| Compound | Symmetry | Case | Functional | Remark | Result | measured |
|---|---|---|---|---|---|---|
| L10 NiPt(110) | - | 7.7 Å slab | DFT (PBE) | - | work function Φ 5.3 eV | - |
| rutile CrO2(100) | P4_2/mnm, No. 136 | 11.1 Å slab | DFT (PBE) | - | avg. NN distance rNN 1.857 Å; slab thickness between the outermost nuclei 10.75 Å; min. internuclear distance 1.772 Å | - |
| monoclinic ordered Mg0.875Zn0.125O | C2/m, No. 12 | V_O[0] (site 4 of 4), 32-atom host supercell | DFT (PBE) | - | average outward movement of the atoms coordinating the defect site -0.019 Å; max. displacement of host atoms 0.524 Å | - |
| hexagonal ScBC(11-20) | P6_3/mmc, No. 194 | 4.4 Å slab | DFT-LDA | doubtful: it includes the strain energy of another functional's geometry | surface energy 2.9 J/m^2 | - |
| Sn2SSe3 | Pm | - | PBE+D3(BJ) | doubtful | electron band mass 0.28 m0 | - |
| rhombohedral ordered Zr0.5Ti0.5C | R-3m, No. 166 | Na_Zr, 1 of 7 replaced | DFT (PBEsol) | doubtful: it includes the strain energy of another functional's geometry | substitution energy 7.2 eV | - |
| ZrS | - | slab cut parallel to the (110) plane, ~8 Å thick, outermost S replaced by P | DFT (PBE) | - | electronic DOS in a window of about ±0.2 eV centered on the Fermi energy 0.537 states/eV per atom | - |
| hexagonal CoAl(11-20) | P-6m2, No. 187 | 5.4 Å slab | DFT-LDA | doubtful: it includes the strain energy of another functional's geometry | surface energy 2.4 J/m^2 | - |
| hexagonal Co3Ga | P6_3/mmc, No. 194 | - | DFT (PBEsol) | - | a-axis length 5.005 Å; c 4.048 Å; density ρ 9.323 g/cm^3; avg. NN distance rNN 2.483 Å; min. internuclear distance 2.480 Å | - |
| rhombohedral SiC(11-20) | R-3m, No. 166 | 4.6 Å slab | MEAM (force field) | - | surface energy 3.4 J/m^2 | SiC (hexagonal, P63mc): mean surface energy 3 J/m² |
| monoclinic ordered Mg0.4Zn0.6Te | Cm, No. 8 | Ag_Zn (site 3 of 3), 1 of 9 replaced | MACE-MPA-0 (machine-learned potential) | - | substitution energy 0.9 eV | - |
| rhombohedral KBe2BO3F2 | R32, No. 155 | V_Be[0], 36-atom simulation cell, with respect to the elemental phases | DFT (PBEsol) | - | E_form 9.3 eV | - |